Calculated properties

We ran transition-state theory on optB88-vdW//r2SCAN+rVV10 on (dimethylamino)trimethylsilane adsorbed on a-SiO2 with 4.1 F/nm² (1.45 nm² supercell, gas pressure 10 Pa) (remark: not checked against measurements; one patch of a glass that a learned potential made; the slab has a lower form) and found that its base-10 logarithm of the equilibrium fractional coverage of the intact adsorbate at 250 °C, without reactions is -6.1.

When MoBr2⁺ formation from gas-phase MoOBr2 (e⁻ + MoOBr2 → MoBr2⁺ + O + 2e⁻) is calculated with r2SCAN-D4//ωB97X-D3(BJ) (remark: not checked against measurements), the reaction threshold energy from thermochemistry at 0 K is 15.06 eV.

When gaseous MoO2Cl(NEtMe) (name: chloro(ethylmethylamido)dioxomolybdenum) is calculated with ωB97X-D3(BJ), the angle subtended at Mo by N and O is 108 deg and the θ_O-Mo-O is 112 deg.

We ran binary-encounter-Bethe (BEB) theory on Hartree-Fock orbitals with an ωB97M-V threshold on gaseous W(PH3) (name: (phosphine)tungsten) (remark: not checked against measurements; its ionization threshold is unsure; Hartree-Fock's electronic state may differ from DFT's; a ground state's spin is unsure) and found that its total electron-impact ionization cross section at 50 eV is 11.5 Å², its total electron-impact ionization cross section at 70 eV is 11.3 Å², its total electron-impact ionization cross section at 100 eV is 10.4 Å², its total electron-impact ionization cross section at 200 eV is 7.77 Å², its total electron-impact ionization cross section at 500 eV is 4.37 Å² and its total electron-impact ionization cross section at 1000 eV is 2.61 Å².